Computed values

[MS-B86bl] Rh2La (space group P6_3/mmc) (remark: doubtful: it includes the strain energy of another functional's geometry): formation energy = -0.63 eV atom⁻¹